single C atom inserted into amorphous Ru70Ta30, in one cell, at the highest saddle of the easiest endless path, with nearby atoms Ru 1.92, Ru 2.03, Ta 2.07, Ta 2.17 Å away; r2SCAN (remark: a learned potential made the glass); imaginary wavenumber of C with the host held fixed, lowest of its three modes 163 cm-1; frozen-host C vibrational frequency ν_2 (second of three in ascending order) 552 cm-1; vibrational frequency ν_max of C (highest of 3 modes, fixed host) 721 cm-1